Simulation summary

gaseous Ta(NtBu)Cl3, name: (tert-butylimido)trichlorotantalum by G0W0@ωB97X-D3(BJ)//ωB97X-D3(BJ) (remark: not checked against measurements) → ionization energy of occupied level 13, counted from the highest, degenerate levels grouped 18.1 eV, ionization energy of occupied level 14, counted from the highest, degenerate levels grouped 22.7 eV, ionization energy of occupied level 15, counted from the highest, degenerate levels grouped 23.3 eV, ionization energy of occupied level 16, counted from the highest, degenerate levels grouped 24.7 eV, ionization energy of occupied level 17, counted from the highest, degenerate levels grouped 27.1 eV
gaseous P(vinyl)2, name: divinylphosphorus by binary-encounter-Bethe (BEB) theory on G0W0 levels//ωB97X-D3(BJ) (remark: not checked against measurements) → total cross section for ionization by electron impact at 50 eV 14.0 Å², total cross section for ionization by electron impact at 70 eV 14.5 Å², total cross section for ionization by electron impact at 100 eV 13.7 Å², total cross section for ionization by electron impact at 200 eV 10.5 Å², total cross section for ionization by electron impact at 500 eV 6.02 Å², total cross section for ionization by electron impact at 1000 eV 3.61 Å²
Rh(hfac)(CO)2 adsorbed on Rh(111) precovered with 23.5 B per nm², 1.57 nm² cell, hfac: hexafluoroacetylacetonate by rev-vdW-DF2 (remark: the surface itself rearranges; the layer has a lower arrangement that the search missed; the search may have missed a lower arrangement of the layer) → longest C–C bond in the adsorbed species 1.56 Å, d_max(C-F) within the adsorbate 1.36 Å
bare, unpassivated (1̄11) surface of the monoclinic polymorph of HfO₂, surface O atom (bonded to 2 Hf, and to Si of the adsorbate; 0.1 Å above the adsorbate-free surface's top heavy atom) beside reacted SiMeCl3 (split into CH3Cl2Si (on Hf and O) and Cl (on Hf)), coverage 0.76 × 10¹⁴ cm⁻² by r²SCAN on r²SCAN+rVV10 geometries (remark: other products may be lower) → ground-state Bader charge of O -1.51 e, Bader charge on core-ionised O, counting the hole's positive charge -0.89 e
anatase TiO2 (I41/amd), Bi on Ti's site, net spin 0 μB at charge +1 and 1 μB at charge 0 by DD-r²SCAN + one-dimensional multiphonon theory with HSE06 coupling (remark: one charge is never the lowest (negative U); other routes probably dominate; such values missed their lab check badly, and real capture can be far faster) → direct non-radiative multiphonon capture cross-section for electrons at 300 K, defect initially in charge state +1 1.5e-19 cm²
SiO2 on Si(001), C on Si's site with added H (charge -1; 3.8 Å into the Si from the interface; nearest its centre are C at 0.6 Å, H at 0.6 Å and Si at 2.1 Å) in a stack by PBEsol on HSE06 geometries (remark: atoms' shifts narrowly missed their lab check; one small model of the interface) → initial-state ΔBE(Si 2p) due to the defect (avg. of 2 atoms, lower ΔBE of 2 site types 2.1 Å from defect center) -0.06 eV, initial-state contribution to the defect-induced Si 2p binding-energy shift ΔEB of an individual atom 2.1 Å from the defect center (algebraically higher of 2 distinct shifts at that distance) 0.08 eV, initial-state Si 2p XPS shift produced by the defect at a single atomic site 2.7 Å from its center -1.32 eV, defect-induced Si 2p core-level binding energy shift (initial-state approximation, single atom at 3.6 Å from the defect centre, lower-valued of 2 groups there) -0.29 eV, initial-state contribution to the defect-induced Si 2p binding-energy shift ΔEB of an individual atom 3.6 Å from the defect center (algebraically higher of 2 distinct shifts at that distance) -0.21 eV, defect-induced Si 2p core-level binding energy shift (initial-state approximation, single atom at 3.7 Å from the defect centre, lower-valued of 2 groups there) -0.33 eV
InP, Se-vacancy pair (SeP–VP), charge +1, spin 1/2, about C1 symmetry, nucleus: Se with 4 In at 2.67 to 3.10 Å, part of the defect, 6.17 Å from the atom with the most spin by DD-PBE0 on HSE06 geometries (remark: this charge is never the stable one; the isotropic part lacks core polarization) → selenium-77 isotropic hfcc 142 MHz, uniaxial hyperfine parameter (A∥ − A_iso)/2 of selenium-77 4.68 MHz
reactant-side complex (gas-phase protolysis, MoO₂(NH₂)Br + NH₃ → MoO₂(NH₂)₂ + HBr), S = 0 by PW6B95-D3(BJ)//ωB97X-D3(BJ) (remark: not checked against measurements) → enthalpy change from the free reactants at 298 K -52.1 kJ mol⁻¹
(101) surface of α-cristobalite SiO₂ with 4.9 Q³ silanols/nm², band of the bend of OH bonded to Sn (mixed with the bend of OH bonded to Si; one mode per cell) at the reacting site after the step Sn-O-H* + HfCl4 → Sn-O-HfCl3* + HCl (earlier: SnCl4 binds at O-H and loses Cl as HCl, then H2O replaces the grafted group's Cl with OH, releasing HCl (three times)), 1.6 nm² per periodic cell by DFT (PBEsol) (remark: not checked against measurements; the product may have lower forms) → IR intensity per cell with the field normal to the surface 0.0 km/mol
amorphous In-Ga-Zn oxide (In:Ga:Zn = 2:3:1), Ga atom (bonded to 4 O; 3.65 Å from the defect) at interstitial H (charge -1; as H on metal; nearest metals In at 1.9 Å, In at 2.0 Å, Ga at 3.0 Å, Ga at 3.2 Å and In at 3.4 Å) by HSE06 on r²SCAN geometries (remark: such values missed their lab check; a learned potential made the glass; the structure isn't a minimum in HSE06; usually not the lowest form at this charge) → ⁷¹Ga C_Q 13.2 MHz
bare Mo(211) following bromine adsorption, 8.3 × 10¹⁴ cm⁻² Br added, 0.97 nm² slab cell by r²SCAN+rVV10 (remark: r2SCAN+rVV10's magnetism here may be an artefact) → number of severed backbonds in the slab cell 0
β-Si3N4(0001) with 6.0 Si-H and 6.0 NH per nm², O atom (bonded to Si of the surface; accepting an H bond from N) of reacted O3 (split into OH (with H from the slab, on Si), O (on Si) and O (on N)), coverage 0.67 × 10¹⁴ cm⁻² by r²SCAN on r²SCAN+rVV10 geometries (remark: other products may be lower) → ground-state Bader charge of O -1.19 e